- CaIrO3-type Ga2O3 (space group Cmcm): SevenNet-0 (machine-learned potential) relative total energy (C2/m phase taken as zero) 257.1 meV atom⁻¹